Computed values

| Compound | Symmetry | Method | Remark | Lowest optical phonon at the zone centre (negative if imaginary) [cm⁻¹] |
|---|---|---|---|---|
| ordered Hf$_{0.5}$Zr$_{0.5}$N | Pmmn, orthorhombic | PBEsol | - | 121.5 |
| ordered In$_{0.4}$Ga$_{0.6}$P$_{0.2}$As$_{0.8}$ | Imm2, orthorhombic | PBEsol | - | 49.00 |
| ordered In$_{0.8}$Al$_{0.2}$P$_{0.8}$As$_{0.2}$ | I$\bar{4}$m2, tetragonal | r2SCAN | - | 50.01 |
| Hf$_2$Pd$_3$In | P$\bar{3}$m1, trigonal | PBEsol | - | 35.91 |
| Fe$_4$Pt$_3$Ni | P4/mmm, tetragonal | r2SCAN | - | 51.60 |
| ZrNb$_3$C$_3$ | R3m, rhombohedral | MACE-MPA-0 (machine-learned potential) | - | 77.06 |
| Ti$_4$MoIr$_3$ | I4/mmm, tetragonal | PET-OMAD-S (machine-learned potential) | - | 112.0 |
| CrCo$_4$ | I4/m, tetragonal | PBEsol | doubtful | 203.1 |
| Au4Ag5In | C2/m | SevenNet-l3i5 (machine-learned potential) | - | 42.93 |
| Ru2PtNiAl4 | P4/mmm | PET-OMat-S (machine-learned potential) | - | 79.46 |
| Pd$_4$NiIn$_5$ | P4/mmm, tetragonal | PET-OMat-S (machine-learned potential) | - | 39.06 |
| Ca5Zn4Ge | P4/mmm | PBEsol | - | 54.40 |
| BaSrCrO$_4$ | P2$_1$/m, monoclinic | PBEsol | - | -67.44 |
| RuIr$_2$NiAl$_4$ | P4mm, tetragonal | MACE-MPA-0 (machine-learned potential) | - | 78.35 |
| GaAl$_4$N$_2$P$_3$ | I$\bar{4}$m2, tetragonal | PBEsol | - | 87.19 |
| Ta$_5$Rh$_4$Pd | P4/mmm, tetragonal | PET-OMat-S (machine-learned potential) | - | 42.98 |
| CaTl$_2$I$_4$ | C2/m, monoclinic | PBEsol | - | 23.31 |
| Mg$_6$Ga$_2$N | Fm$\bar{3}$m, cubic | PBEsol | - | 79.39 |
| MgLa$_3$Zn$_4$ | R$\bar{3}$m, rhombohedral | PET-OMat-S (machine-learned potential) | - | 52.46 |
| ordered Sn$_{0.5}$Ge$_{3.5}$C | I$\bar{4}$m2, tetragonal | r2SCAN | - | 42.95 |
| HgInPSe | R3m, rhombohedral | PBEsol | - | 30.46 |
| Sr$_4$Ca$_3$Zn$_2$ | C2/m, monoclinic | SevenNet-l3i5 (machine-learned potential) | doubtful: it relaxed to a cell whose proportions differ from the given one's by over 8% | 41.70 |
| MnSnS$_4$ | P2/m, monoclinic | rVV10 | - | 94.51 |
| Ti$_2$V$_2$C$_3$N | R$\bar{3}$m, rhombohedral | SevenNet-l3i5 (machine-learned potential) | - | 122.2 |